Simulation summary

Calculations on the manganese–vacancy pair moving on the titanium sublattice in C54-titanium disilicide (path: the lowest for long-range travel along one line) with r2SCAN (remark: a rival form or path lies close; not checked against measurements) yield a ΔV_m (> 0 if the migration barrier rises under compression) of 9.4 Å³, a dE_m/dε for in-plane biaxial strain, (001) plane (ε > 0 in tension) of -146 meV/% and a strain derivative of the migration barrier for uniaxial stress along [100] (tensile strain positive) of -73 meV/%.

Calculations on interstitial sodium (Na_i) diffusion in baddeleyite-type hafnium(IV) oxide (path: the lowest for long-range travel within one plane, charge +1) with r2SCAN (remark: a rival form or path lies close; not checked against measurements) yield a ΔV_m (> 0 if the migration barrier rises under compression) of 1.4 Å³, a dE_m/dε for in-plane biaxial strain, (001) plane (ε > 0 in tension) of -176 meV/% and a strain derivative of the migration barrier for uniaxial stress along [100] (tensile strain positive) of 8 meV/%.

With r2SCAN, we obtain for the aluminum–vacancy pair moving on the molybdenum sublattice in body-centered cubic molybdenum (path: the lowest for long-range travel) (remark: a rival form or path lies close; the same calculation in PBEsol missed its lab check) a ΔV_m (> 0 if the migration barrier rises under compression) of -0.2 Å³, a biaxial strain sensitivity of the activation energy for migration, (110) plane, tension positive, signed minimum over orientations of -51 meV/%, a dE_m/dε for in-plane biaxial strain, (110) plane (ε > 0 in tension, max. over orientations) of 51 meV/%, a lower limit over orientations of the slope of hopping barrier versus tensile strain, uniaxial loading along [100] of -21 meV/% and a largest (most positive) strain coefficient of the migration energy among orientations, under uniaxial tension along [100] of 13 meV/%.

With r2SCAN, we obtain for the boron–vacancy pair moving on the carbon sublattice in 4H-carborundum (path: the lowest for long-range travel within one plane, charge -1) (remark: a rival form or path lies close; not checked against measurements) a ΔV_m (> 0 if the migration barrier rises under compression) of 1.7 Å³, a dE_m/dε for in-plane biaxial strain, (001) plane (ε > 0 in tension) of -161 meV/%, a lower limit over orientations of the slope of hopping barrier versus tensile strain, uniaxial loading along [100] of -186 meV/% and a largest (most positive) strain coefficient of the migration energy among orientations, under uniaxial tension along [100] of 168 meV/%.

Calculations on interstitial carbon (C_i) diffusion in wurtzite zinc monoxide (path: the lowest for long-range travel within one plane, charge +4) with PBEsol (remark: a rival form or path lies close; not checked against measurements) yield a ΔV_m (> 0 if the migration barrier rises under compression) of -2.2 Å³, a dE_m/dε for in-plane biaxial strain, (001) plane (ε > 0 in tension) of 55 meV/%, a lower limit over orientations of the slope of hopping barrier versus tensile strain, uniaxial loading along [100] of 4 meV/% and a largest (most positive) strain coefficient of the migration energy among orientations, under uniaxial tension along [100] of 20 meV/%.

Calculations on the germanium–vacancy pair moving on the carbon sublattice in diamond (carbon) (path: the lowest for long-range travel, charge -2) with PBEsol (remark: the same calculation in r2SCAN missed its lab check) yield a ΔV_m (> 0 if the migration barrier rises under compression) of 5.3 Å³, a biaxial strain sensitivity of the activation energy for migration, (001) plane, tension positive, signed minimum over orientations of -438 meV/%, a dE_m/dε for in-plane biaxial strain, (001) plane (ε > 0 in tension, max. over orientations) of 103 meV/%, a lower limit over orientations of the slope of hopping barrier versus tensile strain, uniaxial loading along [110] of -216 meV/% and a largest (most positive) strain coefficient of the migration energy among orientations, under uniaxial tension along [110] of 283 meV/%.